Simulation summary

| crystal | space group | case | functional | conduction band minimum below the vacuum level [eV] | observed |
|---|---|---|---|---|---|
| Cu2MgV2O8 | No. 14 | (001) slab, terminated by O over Mg, from the bulk band edges | DFT-HSE06 | 4.31 | - |
| CdZnSeS | No. 156 | (10-12) slab, terminated by a half-occupied layer of S over Zn, from the bulk band edges | DFT-HSE06 | 4.76 | - |
| Ca2PN3 | No. 64 | (010) slab, terminated by Ca over N, from the bulk band edges | DFT-HSE06 | -1.08 | - |
| c-boron nitride | - | (110) slab, terminated by BN over BN, from the bulk band edges | DFT-r2SCAN | 2.23 | BN (cubic, F-43m): electron affinity -0.3 eV |
| Al2BiSb | No. 122 | (101) slab, terminated by a half-occupied layer of Bi over Al, from the bulk band edges | DFT-HSE06 | 3.37 | - |
| Li2SnS3 | No. 15 | (001) slab, terminated by a half-occupied layer of Li over 3 S, from the bulk band edges | DFT-r2SCAN | 2.90 | - |
| Ca2NiPtO6 | No. 12 | (20-1) slab, terminated by a half-occupied layer of Ni over 2 O, from the bulk band edges | DFT-r2SCAN | 4.49 | - |
| BaZnAsF | No. 129 | (100) slab, terminated by BaZnAsF over BaZnAsF, from the bulk band edges | DFT-HSE06 | 2.70 | - |
| BiTiSbO6 | No. 163 | (10-10) slab, terminated by a half-occupied layer of Bi2O4 over TiSb, from the bulk band edges | DFT-HSE06 | 3.39 | - |
| antifluorite magnesium silicide | - | (111) slab, terminated by Mg over Si, from the bulk band edges | DFT-HSE06 | 2.79 | - |
| Gd3YO6 | No. 148 | (10-11) slab, terminated by a half-occupied layer of Gd over O and O, from the bulk band edges | DFT-r2SCAN | 0.82 | - |
| Zn2SnSiP4 | No. 82 | (101) slab, terminated by P over Zn, from the bulk band edges | DFT-r2SCAN | 4.04 | - |
| Fe2(SeO4)3 (iron(III) selenate) | No. 14 | (010) slab, terminated by O (out of Se2O3) over 2 O, O, a half-occupied layer of Se, O, Se2O2 (out of Se2O3), O, 2 O, 2 Fe, O, 2 O, O, 2 Fe, 2 O, O, Se2O3, O, 2 O, O and 2 Se, from the bulk band edges | r2SCAN+U | 7.35 | - |
| Zn2MoO4(TeO3) | No. 4 | (101) slab, terminated by Zn over O, from the bulk band edges | DFT-r2SCAN | 3.51 | - |
| BiSeBr (bismuth selenobromide) | No. 62 | (101) slab, terminated by Br over Br and Bi, from the bulk band edges | DFT-HSE06 | 4.31 | - |
| Sr2MnSi2O7 | No. 113 | (110) slab, terminated by Sr over 2 O, from the bulk band edges | DFT-HSE06 | 0.51 | - |
| Cu2Al2Te3Se | No. 5 | (110) slab, terminated by Cu over Te and Cu, from the bulk band edges | r2SCAN+rVV10 | 3.53 | - |
| Lu3CuO6 | P-1 | (1-10) surface, ending in O over O and O, from the bulk band edges | DFT-r2SCAN | 5.53 | - |
| half-Heusler ScNiBi | - | (111) slab, terminated by Sc over Ni, from the bulk band edges | DFT-HSE06 | 3.14 | - |
| AgO (silver monoxide) | No. 14 | (001) slab, terminated by O over 2 Ag, from the bulk band edges | DFT-HSE06 | 5.64 | - |
| Al2GeO5 | Pnnm | (110) surface, ending in 2 O over half a plane of Al2Ge2O2 and O, from the bulk band edges | DFT-r2SCAN | 5.01 | - |
| SrGe7P12 | R-3 | (10-11) surface, ending in Ge over P, from the bulk band edges | DFT-r2SCAN | 4.01 | - |
| anhydrite (calcium sulphate) | - | (001) slab, terminated by O over CaSO2, from the bulk band edges | DFT-HSE06 | 0.52 | - |
| zinc-blende beryllium sulphide | No. 216 | (211) slab, terminated by a half-occupied layer of BeS over BeS, from the bulk band edges | DFT-r2SCAN | 2.80 | - |
| trirutile lithium hexafluorotitanate | - | (101) slab, terminated by LiF over F, from the bulk band edges | DFT-HSE06 | 3.69 | - |
| BiScO3 (bismuth scandate) | No. 161 | (10-10) slab, terminated by O over O and BiSc, from the bulk band edges | DFT-HSE06 | 2.20 | - |
| scheelite-type ScVO4 | I41/a | (101) surface, ending in O over O, V and O, from the bulk band edges | DFT-HSE06 | 6.31 | - |
| BaY2NiO5 | Immm | (011) surface, ending in half a plane of Ba over O, from the bulk band edges | DFT-HSE06 | -0.08 | - |
| SrTa2V2O11 | No. 8 | (001) slab, terminated by a half-occupied layer of SrO2 over V, from the bulk band edges | DFT-HSE06 | 2.55 | - |
| HgZnTe2 | No. 26 | (010) slab, terminated by Te over Zn, from the bulk band edges | r2SCAN+rVV10 | 4.62 | - |
| KSn2Br5 | I4/mcm | (001) surface, ending in half a plane of Sn2Br over 2 Br, from the bulk band edges | r2SCAN+rVV10 | 3.58 | - |
| La2PtO2 | No. 139 | (103) slab, terminated by O over La, from the bulk band edges | DFT-HSE06 | 2.34 | - |